First-principles data

orthorhombic antiperovskite Sr3SiO by r²SCAN+rVV10 => elastic shear modulus 37 GPa, Young's modulus of elasticity 90 GPa
rutile-type silica by r²SCAN => elastic shear modulus 226 GPa, Young's modulus of elasticity 546 GPa; vs expt.: shear modulus 220 GPa (stishovite, 298 K, Voigt-Reuss-Hill average), Young's modulus 536.16 GPa (stishovite, 298 K, isotropic aggregate average from single-crystal elastic constants)